Calculated properties

At the DFT (r2SCAN) level, W2Fe6C (space group Cmmm) shows a maximum local magnetic moment of 2.77 Bohr magnetons, a J_s of 1.55 T, an unsigned degree of spin polarisation at E_F of 5 % and a ferromagnetic stabilization energy relative to the lowest competing magnetic order of 40.5 meV per magnetic atom.